Within r2SCAN meta-GGA, GaIn2P2Sb [P3m1] is found to have an E_f of -0.3 eV/atom.
PdNi [R-3m] was studied in DFT (PBE), where its E_f equals 0.1 eV/atom.